First-principles data

Calculations on Sr<sub>2</sub>MgS<sub>3</sub> (P-3m1, trigonal) with PET-OMAD-S (machine-learned potential) yield a shear modulus (VRH average) of 32.02 GPa, a modulus of elasticity (Hill average) of 81.19 GPa, an elastic stiffness c11 of 93.36 GPa, an elastic stiffness c12 of 39.47 GPa, an elastic stiffness c13 of 39.61 GPa and an elastic stiffness c33 of 101.2 GPa. With HSE06, we obtain for ordered SrHgIn<sub>0.5</sub>Ga<sub>2.5</sub> (C2, monoclinic) a formation energy from the elements of -0.4 eV/atom. With TM, we obtain for triiron boride (Pnma, orthorhombic) (+2% isotropic strain within the (010) plane) a DOS within ~0.4 eV of E<sub>F</sub> of 0.776 states/eV per atom, a DOS spin polarization near E<sub>F</sub> of -18.84 % and a largest single-site spin moment (m<sub>max</sub>) of 2.322 μ_B. Calculations on CaMgZn<sub>2</sub>Al<sub>2</sub> (P-3m1, trigonal) with HSE06 yield a theoretical band gap E<sub>g</sub> of 0.0 eV. With HSE12+SOC, we obtain for Sc<sub>5</sub>PdGe<sub>4</sub> (P4/mmm, tetragonal) a DOS within ~0.2 eV of E<sub>F</sub> of 0.490 states/eV per atom. With r2SCAN+rVV10, we obtain for Co<sub>2</sub>MnNi<sub>6</sub> (C2/m, monoclinic) a DOS within ~0.2 eV of E<sub>F</sub> of 0.848 states/eV per atom, a DOS spin polarization near E<sub>F</sub> of -68.02 % and a largest single-site spin moment (m<sub>max</sub>) of 3.507 μ_B. With B1WC, we obtain for AgAlSiTe<sub>4</sub> (I-4, tetragonal) (+0.8% strain applied along the [001] axis) a theoretical band gap E<sub>g</sub> of 1.8 eV. Calculations on Ti5RuFe4 (P4/mmm) (+0.8% uniaxial strain along [110]) with PBEsol yield an atomic volume of 13 Å3/atom. With r2SCAN+SOC, we obtain for Ta<sub>2</sub>Ir<sub>5</sub>RuGe<sub>4</sub> (I4/mmm, tetragonal) a DOS within ~0.4 eV of E<sub>F</sub> of 0.418 states/eV per atom. With r2SCAN+rVV10, we obtain for Ta3NbW2Pt2 (Pmm2) a formation energy from the elements of -0.3 eV/atom. With HSE06+D3(BJ), we obtain for C<sub>8</sub>H<sub>7</sub>SbTe<sub>2</sub> (P2<sub>1</sub>, monoclinic) (-1% isotropic strain within the (001) plane) a theoretical lowest direct band-gap energy E<sub>dir</sub> of 1.147 eV. Calculations on MgHfZrAg (P4mm) with HSE06 (remark: doubtful: it includes the strain energy of another functional's geometry) yield a formation energy from the elements of -0.1 eV/atom. Calculations on Ga<sub>2</sub>Al<sub>4</sub>N<sub>3</sub>As<sub>3</sub> (Cm, monoclinic) with PBEsol yield a DOS within ~0.4 eV of E<sub>F</sub> of 0.087 states/eV per atom. With PET-MAD-S 1.6+D3(BJ) (machine-learned potential), we obtain for InSH (Pm, monoclinic) (+2% strain applied along the [001] axis) (remark: doubtful) a strain energy of 1.321 meV per atom and a uniaxial normal stress (compression negative) of 0.996 GPa. With r2SCAN, we obtain for Mo3Fe2 (P4/mmm) a DOS within ~0.2 eV of E<sub>F</sub> of 0.717 states/eV per atom, a DOS spin polarization near E<sub>F</sub> of 22.92 % and a largest single-site spin moment (m<sub>max</sub>) of 2.611 μ_B. With r2SCAN, we obtain for MgPb<sub>4</sub>SSe<sub>4</sub> (I4/m, tetragonal) (+1% isotropic strain within the (001) plane) a hole conductivity effective mass (directional harmonic mean) of 0.230 mₑ.